First-principles data

[r2SCAN+rVV10] TiReB (No. 63): formation energy = -0.77 eV per atom